Q: What does r2SCAN give for Zr6Ta2NbC2N7 (space group P6_3mc)?
A: The bulk modulus is 283 GPa.